First-principles data

non-crystalline SiO<sub>2</sub> with 4.1 surface OH groups per square nanometer, reaction [C2H3O2]* + AlMe2(OiPr) → Me* + [C2H3O2]AlMe(OiPr) (AlMe2(OiPr) = isopropoxodimethylaluminium) at a full inhibitor layer of acetic acid (bound by AcOH + OH* → C2H3O2* + H2O; 3.4 per nm²), 1.45 nm² periodic slab model by r2SCAN+rVV10 (remark: not checked against measurements; an unconfirmed saddle; one patch of a glass that a learned potential made; the slab has a lower form) => transition-state energy (relative to the separated reactants) 0.09 eV, activation barrier (from the adsorbed state) 1.56 eV